Rh2Bi (P63/mmc), (10-11) surface / r²SCAN+rVV10 (remark: perhaps lowered by a distortion) / surface energy 1.31 J/m²
NaY2Rh2O7 (Cmc21) / r²SCAN+rVV10 / calculated minimum direct band gap 0.54 eV
CaMo3S4 (P-1), neutral V_S / r²SCAN+rVV10 / vacancy-induced Δμ_tot 0.00 μB
Mn4Ge3Si (R3) / r²SCAN / modulus of rigidity (G) 81 GPa / Young's modulus of elasticity 191 GPa